Computed values

ordered Cs₃LaI₃.₅Br₂.₅ (P1) by r2SCAN+rVV10 => density ρ 4.43 g/cm^3, energy relative to competing phases 14 meV per atom, cohesive energy per atom 3.49 eV/atom